First-principles data

| formula | symmetry | system | method | remark | result | expt. |
|---|---|---|---|---|---|---|
| substitutional CH at the Se site in a freestanding InSe monolayer | - | - | r2SCAN+rVV10 | such values missed their lab check | (0/+1) charge transition level above the VBM 0.07 eV; (0/+1) charge transition level below the CBM 2.00 eV; Fermi-level position of the +1/0 charge-state transition, with the vacuum level as zero -6.20 eV; (-1/0) charge transition level above the VBM 0.60 eV; (-1/0) charge transition level below the CBM 1.47 eV; Fermi-level position of the 0/-1 charge-state transition, with the vacuum level as zero -5.67 eV | - |
| baddeleyite-type HfO$_2$ | - | Ru on the Hf site (RuHf), total magnetic moment 0 μB for q = -2 and 1 μB for q = -3 | HISS | one charge is never the lowest (negative U); this method missed its lab check | (-3/-2) charge transition level above the VBM 6.18 eV; (-3/-2) charge transition level below the CBM 0.40 eV | - |
| Al substituting for Hf in free-standing monolayer 1T-HfS$_2$ | - | - | dielectric-dependent range-separated hybrid r2SCAN | such values missed their lab check | (-1/+1) charge transition level above the VBM 0.79 eV; (-1/+1) charge transition level below the CBM 2.27 eV; Fermi-level position of the +1/-1 charge-state transition, with the vacuum level as zero -6.71 eV | - |
| 4H-SiC | - | W on the Si site (WSi), quasi-cubic Si site, spin moment 1 μB in charge state +1 and 2 μB in charge state 0 | DFT (r2SCAN) | this method missed its lab check | (0/+1) charge transition level above the VBM 1.33 eV; (0/+1) charge transition level below the CBM 1.27 eV | SiC (4H, P63mc): defect level below the conduction band 1.45 eV (for W, deep donor (+/0), approximate optical photoionization threshold, photo-induced absorption threshold) |
| substitutional Sn on the Se site in a freestanding puckered SnSe monolayer | - | - | r2SCAN+rVV10 | one charge is never the lowest in HSE06 (negative U); an unsure charge correction; such values missed their lab check | (+1/+2) charge transition level above the VBM 0.06 eV; (+1/+2) charge transition level below the CBM 1.32 eV; Fermi-level position of the +2/+1 charge-state transition, with the vacuum level as zero -4.59 eV | - |
| LiNbO3-type LiTaO$_3$ | - | Mg in an interstitial position (Mg$_{i}$) | hybrid DFT (HSE06) | a lower state may be missing; a less sure level; may be too deep; the host's gap is unsure; the guest may have taken a host atom's site; this method missed its lab check | (+1/+2) charge transition level above the VBM 5.16 eV; (+1/+2) charge transition level below the CBM 0.33 eV | - |
| monoclinic ordered Hf$_{0.5}$Zr$_{0.5}$O$_2$ | P2$_1$ | F on the O site (FO), ordered alloy, lattice site 2a, coordination shell Zr ×2, Hf ×1, O ×1 at avg. 2.21 Å | r2SCAN with HSE06 band edges + a polaron self-interaction correction | a charge may not be stable; the host's gap may be too narrow; the carriers probably lie mostly on the host's atoms; this method missed its lab check | (0/+1) charge transition level above the VBM 4.94 eV; (0/+1) charge transition level below the CBM 0.77 eV | - |
| V_Mo–Vac_S defect complex in free-standing monolayer 2H-MoS$_2$ | - | - | r2SCAN+rVV10 + spin-orbit coupling | such values missed their lab check | (0/+1) charge transition level above the VBM -0.23 eV; (0/+1) charge transition level below the CBM 1.96 eV; Fermi-level position of the +1/0 charge-state transition, with the vacuum level as zero -6.35 eV; (-1/0) charge transition level above the VBM 0.77 eV; (-1/0) charge transition level below the CBM 0.96 eV; Fermi-level position of the 0/-1 charge-state transition, with the vacuum level as zero -5.35 eV | - |
| wurtzite AlN | - | N on the Al site (NAl), spin magnetic moments of 0 and 1 μB in charge states 0 and -1, respectively, metastable in charge state -1 | DFT (r2SCAN) | this method missed its lab check | (-1/0) charge transition level above the VBM 2.28 eV; (-1/0) charge transition level below the CBM 2.62 eV | - |
| alpha-quartz SiO$_2$ | - | Te on the O site (TeO), spin magnetic moments of 2 and 1 μB in charge states +2 and +1, respectively, metastable in charge state +1 | DD-r2SCAN | - | (+1/+2) charge transition level above the VBM 4.01 eV; (+1/+2) charge transition level below the CBM 6.57 eV | - |
| rhombohedral YOF | - | C on the O site (CO) | r2SCAN with HSE06 band edges | an unsure finite-size correction; the host's gap may be too narrow | (+4/+6) charge transition level above the VBM 1.97 eV; (+4/+6) charge transition level below the CBM 4.67 eV; (+2/+4) charge transition level above the VBM 2.65 eV; (+2/+4) charge transition level below the CBM 3.99 eV | - |
| monoclinic ZrO2 | P21/c | vacancy of Zr, net spin 0 μB at charge -2 and 1 μB at charge -3, in a metastable form at charge -2 | DD-r2SCAN | one charge is never the lowest (negative U) | (-3/-2) charge transition level above the VBM 1.99 eV; (-3/-2) charge transition level below the CBM 4.02 eV | - |
| β-Si3N4 | P63/m | vacancy of Si, in its lowest form at each charge | DFT (r2SCAN) | not checked against measurements | (-1/0) charge transition level above the VBM 0.64 eV; rate of change with pressure of E$_T$ − E$_V$ for the (0/-1) level 0 meV/GPa; pressure derivative of the (0/-1) level depth below the conduction-band minimum 14 meV/GPa | - |
| c-Si | - | substitutional Tc impurity (TcSi), most stable geometry for each charge state | DD-r2SCAN | - | (0/+1) charge transition level above the VBM 0.04 eV; rate of change with pressure of E$_T$ − E$_V$ for the (+1/0) level -12 meV/GPa; pressure derivative of the (+1/0) level depth below the conduction-band minimum -5 meV/GPa | Si (Fd-3m): defect level below the conduction band 0.35 eV (for Tc, donor) |
| alpha-Al$_2$O$_3$ | - | H–Mg defect pair (H$_{i}$–Mg$_{Al}$), most stable geometry for each charge state | DD-r2SCAN | not checked against measurements | (0/+2) charge transition level above the VBM 1.44 eV; rate of change with pressure of E$_T$ − E$_V$ for the (+2/0) level -12 meV/GPa; pressure derivative of the (+2/0) level depth below the conduction-band minimum 62 meV/GPa | - |
| α-Ga$_2$O$_3$ | R$\bar{3}$c | B on the Ga site (BGa) | r2SCAN with HSE06 band edges | an unsure finite-size correction; the carriers may be the host's own; a charge may not be stable; the host's gap may be too narrow; the carriers probably lie mostly on the host's atoms | (+3/+4) charge transition level above the VBM 0.36 eV; (+3/+4) charge transition level below the CBM 4.27 eV | - |
| cubic Cu$_2$O | Pn$\bar{3}$m | Mn on the Cu site (MnCu) | r2SCAN with HSE06 band edges | spin-orbit coupling matters here, and is left out; less sure for a partly filled d or f shell; this method missed its lab check | (0/+1) charge transition level above the VBM 1.41 eV; (0/+1) charge transition level below the CBM 0.62 eV | - |
| interstitial Mg in densified vitreous SiO$_2$ | - | averaged over the lowest-energy site in each cell | PBEsol on r2SCAN geometries | not checked against measurements; the glass is a bond-switching model | (0/+2) charge transition level above the VBM 3.32 eV | - |
| Ag adatom on free-standing phosphorene | - | - | r2SCAN+rVV10 + spin-orbit coupling | such values missed their lab check | (0/+1) charge transition level above the VBM 0.49 eV; (0/+1) charge transition level below the CBM 0.54 eV; Fermi-level position of the +1/0 charge-state transition, with the vacuum level as zero -4.70 eV | - |
| ferroelectric LiNbO3 | R3c | Ce on Li's site | DD-RSH-CAM | less sure for a partly filled d or f shell; the carriers may be the host's own; a charge may not be stable; not checked against measurements | (+3/+4) charge transition level above the VBM 1.52 eV; (+3/+4) charge transition level below the CBM 4.77 eV | - |
| zinc-blende GeSi | F-43m | W on Si's site | hybrid DFT (HSE06) | spin-orbit coupling matters here, and is left out; less sure for a partly filled d or f shell; a charge may not be stable | (-1/0) charge transition level above the VBM 1.06 eV; (-1/0) charge transition level below the CBM 0.03 eV | - |
| C substituting for Se in free-standing monolayer 1T-HfSe$_2$ | - | - | dielectric-dependent range-separated hybrid r2SCAN | depends on the cell's size; such values missed their lab check | (0/+1) charge transition level above the VBM 0.40 eV; (0/+1) charge transition level below the CBM 1.65 eV; Fermi-level position of the +1/0 charge-state transition, with the vacuum level as zero -6.09 eV; (-2/0) charge transition level above the VBM 0.81 eV; (-2/0) charge transition level below the CBM 1.25 eV; Fermi-level position of the 0/-2 charge-state transition, with the vacuum level as zero -5.69 eV | - |
| wurtzite GaN | P63mc | interstitial Mo | r2SCAN with HSE06 band edges | a lower state may be missing; less sure for a partly filled d or f shell; the host's gap may be too narrow | (+1/+2) charge transition level above the VBM 2.45 eV; (+1/+2) charge transition level below the CBM 0.76 eV | - |
| 2H-WSe2 | P63/mmc | Ru on W's site | hybrid DFT (HSE06) | less sure for a partly filled d or f shell | (0/+1) charge transition level above the VBM 0.47 eV; (0/+1) charge transition level below the CBM 1.05 eV | - |
| freestanding monolayer 2H-MoSe$_2$ with NH$_2$ at the Se site | - | - | r2SCAN+rVV10 | such values missed their lab check | (0/+1) charge transition level above the VBM 0.87 eV; (0/+1) charge transition level below the CBM 0.70 eV; Fermi-level position of the +1/0 charge-state transition, with the vacuum level as zero -4.71 eV; (-1/0) charge transition level above the VBM 1.72 eV; (-1/0) charge transition level below the CBM -0.15 eV; Fermi-level position of the 0/-1 charge-state transition, with the vacuum level as zero -3.86 eV | - |
| an extra Mo atom in amorphous Si4O5N2 | - | mean over cells' lowest sites | PBEsol on r2SCAN geometries | not checked against measurements; a learned potential made the glass | (+1/+2) charge transition level above the VBM 0.78 eV; (0/+1) charge transition level above the VBM 1.72 eV | - |
| V_Pt in free-standing monolayer 1T-PtSe$_2$ | - | - | r2SCAN+rVV10 | depends on the cell's size; such values missed their lab check | (0/+1) charge transition level above the VBM 0.22 eV; (0/+1) charge transition level below the CBM 1.36 eV; Fermi-level position of the +1/0 charge-state transition, with the vacuum level as zero -5.73 eV | - |
| monoclinic InGaZnO$_4$ | P2/m | zinc–oxygen divacancy (VZn–VO), ordered cations, ground-state configuration in each charge state | hybrid DFT (HSE06) | one charge is only metastable; not checked against measurements | (+1/+2) charge transition level above the VBM 0.91 eV; rate of change with pressure of E$_T$ − E$_V$ for the (+2/+1) level -12 meV/GPa; pressure derivative of the (+2/+1) level depth below the conduction-band minimum 35 meV/GPa | - |
| tetragonal PbTiO3 | P4mm | interstitial Ru | DD-RSH-CAM | a lower state may be missing; less sure for a partly filled d or f shell; this method missed its lab check | (+3/+4) charge transition level above the VBM 0.79 eV; (+3/+4) charge transition level below the CBM 3.09 eV; (+2/+3) charge transition level above the VBM 1.43 eV; (+2/+3) charge transition level below the CBM 2.45 eV; (+1/+2) charge transition level above the VBM 1.75 eV; (+1/+2) charge transition level below the CBM 2.13 eV | - |
| B-Ta2O5 | C2/c | interstitial N | hybrid DFT (HSE06) | a lower state may be missing; the host's gap is unsure; this method missed its lab check | (-1/0) charge transition level above the VBM 3.05 eV; (-1/0) charge transition level below the CBM 1.71 eV; (-3/-1) charge transition level above the VBM 3.78 eV; (-3/-1) charge transition level below the CBM 0.98 eV | - |
| substitutional Ge on the Se site in a freestanding puckered GeSe monolayer | - | - | dielectric-dependent range-separated hybrid r2SCAN | the same atoms are lower as another defect; such values missed their lab check | (0/+1) charge transition level above the VBM 0.31 eV; (0/+1) charge transition level below the CBM 2.35 eV; Fermi-level position of the +1/0 charge-state transition, with the vacuum level as zero -5.21 eV; (-1/0) charge transition level above the VBM 1.53 eV; (-1/0) charge transition level below the CBM 1.13 eV; Fermi-level position of the 0/-1 charge-state transition, with the vacuum level as zero -3.99 eV | - |
| interstitial sulfur embedded within a suspended 2H-phase WS$_2$ monolayer subjected to 4% equibiaxial tension | - | - | r2SCAN+rVV10 + spin-orbit coupling | the same atoms are lower as another defect; an unsure charge correction; such values missed their lab check | (-2/0) charge transition level above the VBM 1.58 eV; (-2/0) charge transition level below the CBM -0.59 eV; Fermi-level position of the 0/-2 charge-state transition, with the vacuum level as zero -4.10 eV | - |